Calculated properties

- (101)-oriented α-cristobalite SiO2 with a single-silanol surface concentration of 4.9 × 10¹⁴ cm⁻², surface O atom (bonded to H and Si, and to Hf of the adsorbate; donating an H bond to Br; 0.3 Å below the adsorbate-free surface's top heavy atom) beside intact adsorbed HfBr4, adsorbed at an areal density of 0.61/nm²: r2SCAN ΔSCF on r2SCAN+rVV10 geometries (remark: its lab check passed, but had no case like this) core-level O 1s binding energy (from the vacuum level of the adsorbate-free surface, calibrated to one measured line) 539.01 eV, core-level O 1s binding-energy shift (relative to the substrate's own line) 1.04 eV, initial-state part of the O 1s shift (relative to the substrate's own line) 1.14 eV, final-state (screening) part of the O 1s shift (relative to the substrate's own line) -0.10 eV